DFT results

When BaSr2O3 (P-3m1) is calculated with RPBE, the shear modulus (Hill average) is 47.09 GPa, the Young's modulus (Hill average) is 115.9 GPa, the elastic constant C11 is 133.5 GPa, the elastic constant C12 is 40.56 GPa and the elastic constant C13 is 39.59 GPa.
We ran MACE-MPA-0+D3(BJ) (machine-learned potential) on YAgTi2O6 (I-42m) and found that its volume is 11.3 Å³/atom.
We ran r²SCAN+rVV10 on Ba3ZrTi2O9 (Pmm2) (+1.12% shear strain between [100] and [010]) (remark: doubtful: the cell may not be fully relaxed) and found that its theoretical smallest direct gap is 2.917 eV.
We ran DFT (PBEsol) on Si4TaTi2V (Pmmm) (+2.4% uniaxial strain along [100]) and found that its density of states within about 0.2 eV of the Fermi level is 0.600 states/eV per atom, its energy relative to the unstrained cell is 3.861 meV/atom and its uniaxial stress, positive in tension is 3.843 GPa.
When ZrSi3O8 (Fmm2) (+3% biaxial strain in the (100) plane) is calculated with r2SCAN meta-GGA, the energy relative to the unstrained cell is 15.69 meV/atom and the mean in-plane stress, positive in tension is 4.327 GPa.
We ran DFT (PBEsol) on C3Si2Sn3 (P3m1) and found that its volume is 17.7 Å³/atom.
When Hf3SSe4Te (Cm) is calculated with r2SCAN meta-GGA (remark: doubtful: it includes the strain energy of another functional's geometry), the formation energy is -1.50 eV/atom.
When MnFe2CoPd2 (P2/m) is calculated with DFT (PBE), the density is 9.006 g/cm³, the mean distance to the nearest neighbour is 2.516 Å, the lattice constant a is 4.426 Å, the lattice constant b is 2.807 Å, the lattice constant c is 6.641 Å and the β of the conventional cell is 101.5 °.